First-principles data

With GW (G0W0@r2SCAN), we obtain for SnGe4SiN8 (R3m) a calculated minimum direct band gap of 2.740 eV. Calculations on AlLaSn (P4/nmm) with r2SCAN (remark: doubtful: two programs disagree under PBEsol) yield an orientationally averaged unscreened plasma frequency of 3.245 eV and an intraband plasma frequency ω_p (E ∥ ab) of 3.643 eV. Calculations on Ti4CuInC2 (P-6m2) with PET-OMAD-S (machine-learned potential) (remark: doubtful: the cell is unstable against strain in DFT) yield a bulk elastic modulus of 135 GPa. With r2SCAN+SOC, we obtain for ZrTiTa2Mo6 (Amm2) (-1% equibiaxial strain in (001)) a mean density of states in a window of roughly ±0.2 eV centred on E_F of 0.817 states/eV per atom. With PBEsol, we obtain for half-Heusler lithium zinc arsenide (F-43m) (3 GPa) an atomic volume of 16 Å^3/atom. Calculations on AgCu5 (P4/mmm) (+1.5% [110] uniaxial strain, lateral dimensions fixed) with WC yield a mean density of states in a window of roughly ±0.2 eV centred on E_F of 0.296 states/eV per atom, a total energy per atom referenced to zero strain of 1.626 meV/atom and a uniaxial tensile stress (negative in compression) of 2.331 GPa. Calculations on MnWV4 (F-43m) with AM05 yield a magnetization M of 0.3 μB per atom. Calculations on Sn2ZrF8 (C2/m) with HSE06+BSE yield an E_B of the lowest-lying direct exciton of 0.941 eV, an excitation energy of the lowest-lying bright excitonic state of 4.252 eV and a n(589 nm) with excitonic effects of 1.896.